Within PBEsol, the (100) facet of β-GaAlO3 (slab thickness = 11.7 Å) is found to have an ionization potential of 6.8 eV.